Task: estimate the LAK result for GaMgScSe4 (P222, no. 16).
Answer: energy of formation -1.22 eV per atom

Q: What does vdW-DF3-opt1 give for La2PtSi (P2_1/m, no. 11)?
A: The energy of formation is -0.91 eV per atom.

Task: estimate the DFT-r2SCAN result for Ir4P2Sb2ScTa2Y (Pm, no. 6).
Answer: energy of formation -0.85 eV per atom

Q: What does r²SCAN+SOC give for MAX-phase CGaTi2 (remark: doubtful: it includes the strain energy of another functional's geometry)?
A: The energy of formation is -0.89 eV per atom.

Task: estimate the DFT-HSE06 result for Ag3Cd2CuS4Si2Te4 (C2, no. 5).
Answer: energy of formation -0.38 eV per atom

Q: What does DFT-r2SCAN give for Ga3Al5As6Sb2 (R3m)?
A: The energy of formation is -0.45 eV per atom.

Q: What does DFT-r2SCAN give for Al4As2InSb3 (R3m, no. 160)?
A: The energy of formation is -0.34 eV per atom.

Q: What does DFT-PBEsol give for CuPd5AuSn (Amm2)?
A: The energy of formation is -0.29 eV per atom.

Task: estimate the r²SCAN+SOC result for AgGaSc2 (P4/mmm, no. 123).
Answer: energy of formation -0.50 eV per atom

Q: What does DFT-r2SCAN give for AgInSTe (I2_12_12_1, no. 24)?
A: The energy of formation is -0.45 eV per atom.

Task: estimate the PET-OMat-S (machine-learned potential) result for Mo2NbPt8V (Fmmm, no. 69).
Answer: energy of formation -0.50 eV per atom

Q: What does PET-OMat-S (machine-learned potential) give for Ge8NiPd3 (C2, no. 5)?
A: The energy of formation is -0.21 eV per atom.

Task: estimate the r²SCAN+D4 result for Bi2SeSCl2 (Pmc21).
Answer: energy of formation -0.82 eV per atom

Task: estimate the DFT (LDA) result for AlGe2La (Cmcm, no. 63) (remark: doubtful: it includes the strain energy of another functional's geometry).
Answer: energy of formation -0.50 eV per atom

Experiment gives N3U2 (Ia-3) a formation enthalpy of -169.4 kcal/mol (298 K, dissociation pressure).
Q: What does DFT (LDA) give for beta-N3U2 (remark: doubtful: it includes the strain energy of another functional's geometry)?
A: The energy of formation is -1.56 eV per atom.

Task: estimate the DFT-HSE06 result for Zr12Al5InN6 (P-62m) (remark: doubtful: it includes the strain energy of another functional's geometry).
Answer: energy of formation -1.22 eV per atom